Calculations on a neutral Si antisite on the Ru site (Si_{Ru}) (14-fold site) in Ru5Si3 (P6_3/mcm) (32-atom cell) with DFT (r2SCAN) yield a mean outward shift of the defect site's first shell of neighbours of -0.024 Å and a largest shift of a host atom of 0.405 Å.
With DFT (r2SCAN), we obtain for the (101) surface of Mg5Pt3 (I4/mcm) (4.7 Å film) a surface energy of 1.13 J/m2.